Simulation summary

Task: estimate the r2SCAN result for chalcopyrite BeSiAs2 (remark: signs depend on the cell's orientation).
Answer: ions' part of the Pockels coefficient (r63) 0.33 pm/V and ions' part of the Pockels coefficient (r41) 0.38 pm/V

Task: estimate the r2SCAN and r2SCAN+rVV10 result for molybdenum sulfide selenide (space group P-6m2) (remark: signs depend on the cell's orientation).
Answer: ions' part of the Pockels coefficient (r22) 0.00 pm/V

Q: What does r2SCAN and r2SCAN+rVV10 give for ordered MgTe0.75S0.25 (space group Pmm2) (remark: signs depend on the cell's orientation)?
A: The ions' part of the Pockels coefficient (r13) is 0.38 pm/V, the ions' part of the Pockels coefficient (r51) is 0.50 pm/V, the ions' part of the Pockels coefficient (r42) is -0.51 pm/V, the ions' part of the Pockels coefficient (r23) is -0.69 pm/V and the ions' part of the Pockels coefficient (r33) is -0.08 pm/V.

Task: estimate the r2SCAN result for Be2SnGeAs4 (space group I-4) (remark: signs depend on the cell's orientation).
Answer: ions' part of the Pockels coefficient (r63) 0.13 pm/V, ions' part of the Pockels coefficient (r41) 0.56 pm/V, ions' part of the Pockels coefficient (r51) 0.01 pm/V and ions' part of the Pockels coefficient (r13) -0.07 pm/V

Q: What does r2SCAN give for AgHg2BS4 (space group Pmn2_1) (remark: signs depend on the cell's orientation)?
A: The ions' part of the Pockels coefficient (r23) is -8.57 pm/V, the ions' part of the Pockels coefficient (r51) is -8.57 pm/V, the ions' part of the Pockels coefficient (r33) is 3.75 pm/V, the ions' part of the Pockels coefficient (r42) is -1.59 pm/V and the ions' part of the Pockels coefficient (r13) is -0.06 pm/V.

Task: estimate the r2SCAN result for BaSi7N10 (space group Pc) (remark: signs depend on the cell's orientation).
Answer: ions' part of the Pockels coefficient (r62) -0.23 pm/V, ions' part of the Pockels coefficient (r23) 0.37 pm/V, ions' part of the Pockels coefficient (r13) 0.06 pm/V, ions' part of the Pockels coefficient (r33) 0.28 pm/V, ions' part of the Pockels coefficient (r53) -0.03 pm/V and ions' part of the Pockels coefficient (r51) -0.06 pm/V

Q: What does r2SCAN and r2SCAN+rVV10 give for TiP2Se6 (space group R3) (remark: signs depend on the cell's orientation)?
A: The ions' part of the Pockels coefficient (r22) is -2.24 pm/V, the ions' part of the Pockels coefficient (r33) is -0.02 pm/V, the ions' part of the Pockels coefficient (r41) is 0.46 pm/V, the ions' part of the Pockels coefficient (r13) is 0.08 pm/V, the ions' part of the Pockels coefficient (r11) is -0.05 pm/V and the ions' part of the Pockels coefficient (r51) is 0.01 pm/V.

Q: What does r2SCAN and r2SCAN+rVV10 give for ordered Mg0.5Hg0.5Se (space group Pmn2_1) (remark: signs depend on the cell's orientation)?
A: The ions' part of the Pockels coefficient (r13) is 6.63 pm/V, the ions' part of the Pockels coefficient (r51) is 5.19 pm/V, the ions' part of the Pockels coefficient (r23) is -3.22 pm/V, the ions' part of the Pockels coefficient (r42) is -1.62 pm/V and the ions' part of the Pockels coefficient (r33) is 0.68 pm/V.

Q: What does r2SCAN give for MgZn3Se4 (space group P-43m) (remark: signs depend on the cell's orientation)?
A: The ions' part of the Pockels coefficient (r41) is -0.09 pm/V.

Q: What does r2SCAN and r2SCAN+rVV10 give for defect chalcopyrite HgAl2Te4 (remark: signs depend on the cell's orientation)?
A: The ions' part of the Pockels coefficient (r41) is -2.02 pm/V, the ions' part of the Pockels coefficient (r63) is -1.22 pm/V, the ions' part of the Pockels coefficient (r51) is -0.01 pm/V and the ions' part of the Pockels coefficient (r13) is -0.20 pm/V.

Q: What does r2SCAN and r2SCAN+rVV10 give for ordered Mg0.5Zn0.5Se (space group I-42d) (remark: signs depend on the cell's orientation)?
A: The ions' part of the Pockels coefficient (r41) is 0.08 pm/V and the ions' part of the Pockels coefficient (r63) is 0.14 pm/V.

Q: What does r2SCAN give for Na2PtS2 (space group Cmc2_1) (remark: signs depend on the cell's orientation)?
A: The ions' part of the Pockels coefficient (r51) is -0.64 pm/V, the ions' part of the Pockels coefficient (r33) is 2.95 pm/V, the ions' part of the Pockels coefficient (r23) is -1.57 pm/V, the ions' part of the Pockels coefficient (r13) is 0.04 pm/V and the ions' part of the Pockels coefficient (r42) is -0.06 pm/V.